Calculated properties

formula  case  method  remark  isotropic ²⁹Si hyperfine coupling a [MHz]  axial ²⁹Si hyperfine coupling b (A∥ = a + 2b) [MHz]
c-Si  Be_Si, charge -1, spin 1/2, about C3v symmetry, nucleus: Si with 4 Si at 2.36 to 2.37 Å, 3.93 Å from the atom with the most spin, mean of 3 alike  HSE06  probably depends on the cell's size; the isotropic part lacks core polarization  -7.92  -4.32